According to r²SCAN, Mo3OsBe8 in P3m1 has an E_f of -0.4 eV/atom.
At the r²SCAN level, orthorhombic Ba7Pd2Ag2 in No. 44 shows a mean Bader atomic volume of barium of 36.5 Å3, a mean Bader atomic volume of palladium of 45.1 Å3 and a mean Bader atomic volume of silver of 47.0 Å3.
At the r²SCAN level, orthorhombic BaNiGe in No. 62 shows an imaginary part of the interband dielectric function at 3 eV of 8.0 and an imaginary part of the interband dielectric function at 5 eV of 5.9.
At the r²SCAN level, Ti2AlO in P63/mmc (remark: metallic, and in good metals electrons carry most of the heat) shows an electronic part of the thermal conductivity at 300 K derived from the electrical resistivity via the W–F law of 13 W m⁻¹ K⁻¹, a B/G ratio of 1.55, a v_l of 8.33 km s⁻¹, a shear sound velocity of 4.91 km s⁻¹, an average sound velocity of 5.44 km s⁻¹, a Debye temperature (Θ_D) of 692 K and a theoretical minimum κ_L of 1.8 W m⁻¹ K⁻¹.
According to r²SCAN, monoclinic Ca8PtSn2 in No. 12 has a density of electronic states at ε_F of 0.30 per eV per atom.
According to r²SCAN, monoclinic Sr2Au2Al in No. 12 has a shortest Au–Al distance of 2.58 Å and a shortest Sr–Au distance of 3.21 Å.
According to r²SCAN, orthorhombic CoAsP in No. 31 has an E_f of -0.4 eV/atom.
At the r²SCAN level, Zr2CrZn in P4/mmm shows a magnetic moment of 0.4 μB per atom.
According to r²SCAN, cubic Fe2AlGe in No. 221 has an absorption cross section per unit volume of a small sphere in water from 400 to 700 nm of 17 μm²/μm³ and an absorption cross section per unit volume of a small sphere in water from 700 to 1350 nm of 5.3 μm²/μm³.
At the r²SCAN+U shifted to the HSE06 gap level, trigonal NaCeVF6 in No. 163 shows an absorption threshold for vertical transitions at α = 1 μm⁻¹ of 3.72 eV, a calculated optical absorption onset relative to E_g of 0.02 eV, an absorption threshold for vertical transitions at α = 10 μm⁻¹ of 3.72 eV, a linear absorption coefficient (direct transitions, 589 nm) of 0.00 per μm and an ideal solar cell efficiency η (thickness L = 0.5 μm, direct absorption) of 0.4 %.
According to r²SCAN, rhombohedral Zr6AlN in No. 148 (remark: metallic, and in good metals electrons carry most of the heat) has an electronic part of the thermal conductivity at 300 K derived from the electrical resistivity via the W–F law of 8.7 W m⁻¹ K⁻¹, a B/G ratio of 2.54, a v_l of 5.30 km s⁻¹, a shear sound velocity of 2.70 km s⁻¹, an average sound velocity of 3.02 km s⁻¹, a Debye temperature (Θ_D) of 331 K and a theoretical minimum κ_L of 0.81 W m⁻¹ K⁻¹.
According to HSE, hexagonal SrAgSb in No. 189 has a calculated band gap with SOC of 0.07 eV.